First-principles data

formula & space group & functional & remark & formation energy from the elements [eV per atom] \\
\hline
HgIn4As4Se & #160 & TM & doubtful: it includes the strain energy of another functional's geometry & -0.17 \\